DFT results

compound	space group	case	theory	remark	result
ZrTi3S8	Cmmm	-	GGA-PBEsol	-	volume 19.9 Å³ per atom
Ni2Cu3	C2/m	(001) slab, 15.9 Å thick film	GGA-PBEsol	-	surface energy 2.60 J/m²
Hf2CSi	Imm2	silicon-site tin, doped with 25% tin	SCAN	-	density of states within about 0.4 eV of the Fermi level 0.587 states/eV per atom
L12 YAl3	-	yttrium-site calcium, doped with 25% calcium	revTPSS	-	density of states within about 0.4 eV of the Fermi level 0.319 states/eV per atom
CsCl-type LiAg	Pm-3m	(110) surface, 17.6 Å film	GGA-PBEsol	-	mean distance to the nearest neighbour 2.671 Å; distance between the film's outermost nuclei 15.89 Å; shortest distance between two atoms 2.601 Å
BaMgSi	P4/nmm	(100) slab, 9.2 Å thick film	GGA-PBEsol	-	work function 2.55 eV
HfTa4C5	R-3m	carbon-site nitrogen (site 1 of 3), doped with 5% nitrogen	r²SCAN	-	density of states within about 0.4 eV of the Fermi level 0.259 states/eV per atom
zircon-type YVO4	-	neutral hydrogen interstitial, 36-atom supercell, referenced to the pure elements	r²SCAN	-	defect formation energy 0.80 eV
InAl5N6	Cm	neutral N vacancy (site 3 of 6), 36-atom cell, from the pure elements	r²SCAN	-	defect formation energy 6.42 eV
FeCoSi4	R-3m	(11-20) slab, 5.7 Å thick film	GGA-PBE	doubtful	density of states within about 0.2 eV of the Fermi level 0.559 states/eV per atom
ordered Ta0.5Nb0.5STe	P-6m2	neutral vacant tellurium site, 24-atom supercell, referenced to the pure elements	GGA-PBE	doubtful: it includes the strain energy of another functional's geometry	defect formation energy 0.87 eV
NiAs-type PtSn	-	neutral oxygen interstitial, 32-atom cell, Sn-rich growth conditions	GGA-PBE	-	defect formation energy 0.15 eV